Q: What does r2SCAN meta-GGA give for a (001)-oriented surface of Ir2CuO6 (P42/mnm, #136) (terminated by a half-occupied layer of CuO2, with IrO2 beneath)?
A: The average surface stress (f_xx + f_yy)/2 (positive in tension) is 0.7 N/m.

Task: estimate the r2SCAN meta-GGA result for a (001)-oriented surface of CrB-type ScSi (Cmcm, #63) (ScSi-terminated, with ScSi beneath).
Answer: average surface stress (f_xx + f_yy)/2 (positive in tension) 2.4 N/m

Task: estimate the r2SCAN meta-GGA result for a (110)-oriented surface of Ca5Sr4 (I4/mmm, #139) (Sr2Ca-terminated, with 3 Ca beneath).
Answer: average surface stress (f_xx + f_yy)/2 (positive in tension) 0.1 N/m

Q: What does r2SCAN meta-GGA give for a (10-10)-oriented surface of Sc3As2Te (P63/mmc, #194) (terminated by 0.5 Te (out of ScTe), with Sc (out of ScAs), As (out of ScAs), ScTe0.5 (out of ScTe) and ScAs beneath)?
A: The average surface stress (f_xx + f_yy)/2 (positive in tension) is 1.3 N/m.

Task: estimate the r2SCAN meta-GGA result for the (001) surface of orthorhombic BaF2 (Pnma) (ending in F over Ba).
Answer: average surface stress (f_xx + f_yy)/2 (positive in tension) -0.6 N/m

Task: estimate the r²SCAN+rVV10 result for a (201)-oriented surface of HgGeSe (C2/m, #12) (Hg-terminated, with Ge beneath).
Answer: average surface stress (f_xx + f_yy)/2 (positive in tension) 0.2 N/m

Q: What does r2SCAN meta-GGA give for a (10-10)-oriented surface of MgZn2-type Al2Hf (Hf2Al-terminated, with 2 Al beneath)?
A: The average surface stress (f_xx + f_yy)/2 (positive in tension) is 2.0 N/m.

Task: estimate the r2SCAN meta-GGA result for a (001)-oriented surface of B27 CuY (CuY-terminated, with CuY beneath).
Answer: average surface stress (f_xx + f_yy)/2 (positive in tension) 1.3 N/m